[rev-vdW-DF2] BaNb2O6 (C2/m) (remark: doubtful: it includes the strain energy of another functional's geometry): formation enthalpy = -2.9 eV per atom
[LDA] rhombohedral Ag1 Br6 Li1 Sn2 (R3) (remark: doubtful): average electronic part of the relative permittivity = 4.737, directionally averaged long-wavelength refractive index = 2.176, signed birefringence (nε − nω) = -0.036
[HSE] Co4GaAl2Sn (Pmmm) (remark: doubtful): formation enthalpy = -0.2 eV per atom
[GGA-PBEsol] monoclinic Cd3 Pb1 S2 Se2 (C2), shear strain of +3% between the [001] and [010] directions: mean distance to the closest neighbouring atom = 2.587 Å, smallest first-neighbour distance of cadmium = 2.506 Å, longest Cd–neighbour distance in the first coordination sphere = 2.686 Å
[GGA-PBEsol] orthorhombic Ag1 Co2 Zr2 (Immm): average volume per atom = 16 Å³/atom
[HSE12s+SOC] rhombohedral Al3 As1 In1 N3 (R3m): theoretical VBM–CBM gap = 0.0 eV
[LDA] Al3Ga2NPAs3 (Cm): directionally averaged hole effective mass (harmonic mean) = 0.387 m0, formation energy referenced to the Cm phases of Ga5NPAs3 and Al5NPAs3 = 44.70 meV/atom
[SevenNet-0 (machine-learned potential)] tetragonal Ba4 Mg1 Sn1 (P4/mmm): bulk modulus = 17 GPa
[r²SCAN] tetragonal Na1 O2 Rb5 Te1 (P4/mmm) (remark: doubtful): directionally averaged hole effective mass (harmonic mean) = 2.562 m0
[HISS] monoclinic ordered MgLaAuSi1.5Ge0.5 (C2): average volume per atom = 20 Å³/atom
[HSE] rhombohedral ordered InP0.5Sb0.5 (R3m), in the unit cell of In2AsSb: theoretical VBM–CBM gap = 0.0 eV
[sX-LDA] hexagonal Li1 P1 Sr1 (P-6m2) (remark: without LO-TO splitting): highest phonon wavenumber at q = 0 (without LO–TO splitting) = 440 cm⁻¹
[PET-OMAD-S (machine-learned potential)] monoclinic S2 Se1 Sr6 Te3 (C2): average volume per atom = 32 Å³/atom
[r²SCAN+D4] rhombohedral InGaZnO4 (IGZO) (R3m), uniaxial [0001] strain of +1%: energy difference ΔE with respect to the unstrained lattice = 0.702 meV/atom, uniaxial tensile stress (negative in compression) = 1.960 GPa
[r²SCAN] tetragonal Ag1 Ru1 Ti1 Y1 (P4mm): average volume per atom = 19 Å³/atom
[HSE] orthorhombic Cu1 Rh2 V1 (Ama2): theoretical VBM–CBM gap = 0.0 eV